DFT results

Y3Rh2In (P4/mmm), (110) surface, 7.2 Å film by vdW-DF2 (remark: doubtful) => density of states within about 0.2 eV of the Fermi level 0.866 states/eV per atom
CrMoW (11-20) surface (P3m1, No. 156), 8.6 Å thick film by HSEsol+SOC => density of states within about 0.2 eV of the Fermi level 0.632 states/eV per atom
Hf3Ta2Se10 (C2/m), sheet, 1 layer by r2SCAN+rVV10 => density of states within about 0.2 eV of the Fermi level 0.311 states/eV per atom
ZnAuGe (110) surface (F-43m, No. 216), 4.3 Å thick film by optPBE-vdW (remark: doubtful) => density of states within about 0.2 eV of the Fermi level 0.416 states/eV per atom
NbMo2Se4Te2 (Cm), sheet, 2 layers by vdW-DF => density of states within about 0.2 eV of the Fermi level 0.619 states/eV per atom
Ga2Cu2LaMg (10-10) surface (P-3m1, No. 164), 11.0 Å thick film by r2SCAN+SOC => density of states within about 0.2 eV of the Fermi level 0.613 states/eV per atom
CoRu3 (P63/mmc, No. 194) by PBEsol+SOC => density of states within about 0.2 eV of the Fermi level 0.933 states/eV per atom
Sn3La6O2 (101) surface (I4/mmm, No. 139), 4.8 Å thick film by HSE06 => density of states within about 0.2 eV of the Fermi level 0.802 states/eV per atom
Zn2Ag2Au3 (001) surface (C2/m, No. 12), 6.3 Å thick film by r2SCAN+D3(BJ)-ATM+SOC (remark: doubtful) => density of states within about 0.2 eV of the Fermi level 0.376 states/eV per atom
AlZn2La3 (110) surface (P4/mmm, No. 123), 7.8 Å thick film by HSE06 (remark: doubtful) => density of states within about 0.2 eV of the Fermi level 0.622 states/eV per atom
Pb2Ti6O (P-3m1, No. 164) by vdW-DF2 => density of states within about 0.2 eV of the Fermi level 1.039 states/eV per atom
CuRh3Sc4 (110) surface (P4/mmm, No. 123), 6.7 Å thick film by HSE06 (remark: doubtful) => density of states within about 0.2 eV of the Fermi level 0.433 states/eV per atom
Pd4Ag3 (I4/mmm) by SG4 => density of states within about 0.2 eV of the Fermi level 0.969 states/eV per atom
GaNiO3 (R-3, No. 148) by PBEsol => density of states within about 0.2 eV of the Fermi level 0.428 states/eV per atom, spin polarisation near the Fermi level 99.87 %, shear modulus (Hill average) 54.99 GPa, Young's modulus (Hill average) 152.4 GPa, elastic constant C11 331.9 GPa, elastic constant C12 211.7 GPa
NiRuMo2 (100) surface (I4/mmm, No. 139), 7.6 Å thick film by HSE06 => density of states within about 0.2 eV of the Fermi level 0.624 states/eV per atom
Ag3Ti2 (110) surface (P4/nmm, No. 129), 9.4 Å thick film by PBEsol => density of states within about 0.2 eV of the Fermi level 0.799 states/eV per atom, spin polarisation near the Fermi level 12.38 %, largest spin moment on one atom 0.800 μB
U2N3 (P-3m1), (0001) surface, 11.3 Å film by LDA => density of states within about 0.2 eV of the Fermi level 1.357 states/eV per atom, spin polarisation near the Fermi level 57.26 %, largest spin moment on one atom 1.461 μB
CuNiSb2 (11-20) surface (P-3m1, No. 164), 14.2 Å thick film by LDA => density of states within about 0.2 eV of the Fermi level 0.438 states/eV per atom
AlAu2Ti (110) surface (P4/mmm, No. 123), 8.6 Å thick film by r2SCAN (remark: doubtful) => density of states within about 0.2 eV of the Fermi level 0.521 states/eV per atom, spin polarisation near the Fermi level 41.59 %
WHg2TlF6 (Immm) by r2SCAN+SOC => density of states within about 0.2 eV of the Fermi level 1.077 states/eV per atom
In2Pd7Ba3 (100) surface (C2/m, No. 12), 9.4 Å thick film by r2SCAN+SOC => density of states within about 0.2 eV of the Fermi level 0.454 states/eV per atom
Mg2ScZn (I4/mmm), (100) surface, 6.8 Å film by r2SCAN+D3(BJ) => density of states within about 0.2 eV of the Fermi level 0.818 states/eV per atom
Ni2PtCo (100) surface (I4/mmm, No. 139), 3.6 Å thick film by optB88-vdW => density of states within about 0.2 eV of the Fermi level 1.532 states/eV per atom, spin polarisation near the Fermi level -68.68 %, largest spin moment on one atom 1.959 μB
BaMg2Ag4Zn (R-3m), (11-20) surface, 9.2 Å film by r2SCAN (remark: doubtful) => density of states within about 0.2 eV of the Fermi level 0.441 states/eV per atom
VTaSi (001) surface (Pnma, No. 62), 15.7 Å thick film by LDA => density of states within about 0.2 eV of the Fermi level 0.587 states/eV per atom
IrLaMgSi2 (I-4m2, No. 119) by HSE03 => density of states within about 0.2 eV of the Fermi level 0.340 states/eV per atom
Al2Ta3ZrC2 (11-20) surface (P3m1, No. 156), 7.8 Å thick film by HISS => density of states within about 0.2 eV of the Fermi level 0.332 states/eV per atom
Zn2Ni3Ti (110) surface (P4/mmm, No. 123), 7.7 Å thick film by PBEsol => density of states within about 0.2 eV of the Fermi level 0.711 states/eV per atom
NiTaSi (100) surface (Pnma, No. 62), 12.3 Å thick film by r2SCAN => density of states within about 0.2 eV of the Fermi level 0.767 states/eV per atom
Co3Pd3Ni (R3m), (11-20) surface, 3.9 Å film by PBEsol => density of states within about 0.2 eV of the Fermi level 1.497 states/eV per atom, spin polarisation near the Fermi level -69.83 %, largest spin moment on one atom 2.029 μB
Cu4Pd (010) surface (C2/m, No. 12), 3.7 Å thick film by r2SCAN => density of states within about 0.2 eV of the Fermi level 0.335 states/eV per atom
RhLaSi2 (P21/m, No. 11) by r2SCAN => density of states within about 0.2 eV of the Fermi level 0.617 states/eV per atom